At the r²SCAN+rVV10 level, C14H9ClN2O2S (P-1) shows an electron density of states mass of 10 m_e, an effective density of conduction states at 300 K of 8.2e+20 per cm³, a distance to the next conduction band of 0.04 eV, a hole mass of 21 m_e, a hole density of states mass of 15 m_e and an effective density of valence states at 300 K of 1.4e+21 per cm³.

According to DFT (r2SCAN), BaIr2Sn4 (Pnma, orthorhombic) has a field gradient Vzz (Ba) of 6.14 ×10²¹ V/m², a field gradient's asymmetry (Ba) of 0.48, a quadrupole coupling size (Ba) of 35.0 MHz and a highest NQR line (Ba) of 18.2 MHz.

According to DFT (r2SCAN), NiRu2Ga3 (P4/mmm) has a computed band gap of 0.00 eV.

At the hybrid DFT (HSE06) level, LiTiO2 (P-1, triclinic) shows a computed band gap of 1.36 eV.